When a C atom (in C2H4O; bonded to H, O and C, and to O of the surface) of reacted MeCHO (inserted into a surface Si-O bond) on amorphous SiO2 with 4.1 OH per nm² (coverage 0.69 per nm²) is calculated with PBEsol ΔSCF on r2SCAN+rVV10 geometries (remark: its lab check passed, but had no case like this; one small patch, and a learned potential made the glass; the surface is metastable, as it has a lower form; other products may be lower), the C 1s XPS binding energy referred to the vacuum level of the surface before adsorption and calibrated to a single measured peak is 294.01 eV.